First-principles data

[DFT-PBEsol] monoclinic Tl5Sb4Bi [No. 8]: mean distance from the Tl site to its 4 nearest neighbours = 2.899 Å
[DFT-PBEsol] monoclinic CdTl2SnSb4 [No. 8]: mean distance from the Tl site to its 4 nearest neighbours = 2.867 Å